Computed values

amorphous indium gallium oxide with an atomic In:Ga ratio of 1:1, O atom (bonded to 2 In and 1 Ga; 3.11 Å from the defect) at interstitial H (charge -1; as a hydroxyl; nearest metals Ga at 2.5 Å, In at 2.7 Å, Ga at 2.8 Å, In at 3.1 Å and Ga at 3.3 Å) / DFT-r2SCAN (remark: such values missed their lab check; a learned potential made the glass; it may ionize in a larger cell; metals trap two of the electrons, and in HSE06 such forms are almost never as stable as charge +1; includes a lasting rearrangement of the glass) / ¹⁷O quadrupole coupling constant (C_Q) 5.16 MHz / electric-field-gradient (EFG) asymmetry η 0.31
bare, unpassivated (110) NiAl, surface Al atom (bonded to 6 Ni and 2 Al, and to 2 F of the adsorbate; 0.5 Å above the adsorbate-free surface's top heavy atom) beside reacted WF6 (split into F5W (on Al and Ni) and F (on Al)), at a coverage of 1.08/nm² / RPBE ΔSCF on r²SCAN+rVV10 geometries (remark: its lab check passed, but had no case like this; other products may be lower) / binding energy offset of the aluminum 2p3/2 photoemission peak from the substrate's own peak 1.19 eV
clean W(110), reaction Hf(NMe2)4 → C8H23HfN4* + H* (by C-H scission; Hf(NMe2)4 = tetrakis(dimethylamido)hafnium) at a full inhibitor layer of benzotriazole (bound by benzotriazole → C6H5N3*; 2.0 per nm²), cell footprint 1.48 nm², gas pressure set to 10 Pa / transition-state theory on optB88-vdW//r²SCAN+rVV10 (remark: not checked against measurements; assumes that the H is carried off; with estimated vibrations) / log10 of the net turnover frequency in s⁻¹ at 150 °C, neglecting competing reactions -1.5 / log10 of the net turnover frequency in s⁻¹ at 250 °C, neglecting competing reactions -2.5 / log10 of the net turnover frequency in s⁻¹ at 350 °C, neglecting competing reactions -3.2
beta-gallia, Ce substituting for Ga, Wyckoff letter i, multiplicity 4, bonded to 6 O, mean bond length 2.00 Å / DFT-HSE06 (remark: less sure for a partly filled d or f shell; the host's gap may be too narrow; not checked against measurements) / charge-state transition level (+1/0) referenced to the VBM 3.26 eV / charge-state transition level (+1/0) under the CBM 0.96 eV